Crystal, System, Theory, Remark, Result
a-InZnO (In:Zn = 1:2), "O atom (bonded to 2 In and 1 Zn; to 3 In and 1 Zn without the defect; 3.26 Å from the defect) at an O vacancy (charge 0; the missing O was bonded to 2 In and 2 Zn; nearest metals In at 1.7 Å, Zn at 2.1 Å, Zn at 2.4 Å, In at 2.6 Å and Zn at 3.2 Å)", LAK on r²SCAN geometries, "such values missed their lab check; a learned potential made the glass; it may ionize in a larger cell; the sign means little, as η is near 1", ¹⁷O C_Q -1.70 MHz
C-on-Si substitutional center near the interface of SiO2 with the polar basal planes of 4H-SiC, "1.7 Å into amorphous SiO2 from interface 1 (Si face, (0001), of 4H-SiC), site bonded to 4 O", r2SCAN, one site in one model; shallow levels aren't counted, stable net charge throughout the forbidden gap of the 4H polytype of SiC 0.00 e
gaseous Hf(OMe)4(SMe2), name: (dimethyl sulfide)tetramethoxohafnium, ωB97M-V//ωB97X-D3(BJ), not checked against measurements; spin-contaminated, E(neutral) − E(anion) at the optimised anion geometry (weakly bound fragments) 3.82 eV
clean (001)-oriented C54 TiSi2 surface, "C atom (in C3H8N; bonded to 3 H and C) of reacted Ti(NEtMe)4 (split into C9H24N3Ti (on Si and Ti) and C3H8N (on Ti)), θ = 0.64 nm⁻²", RPBE ΔSCF on r²SCAN+rVV10 geometries, "its lab check passed, but had no case like this; the thin slab distorts; the surface is metastable, as it has a lower form; other products may be lower", "C 1s binding energy (referenced to the Fermi level, calibrated to one measured line) 284.91 eV"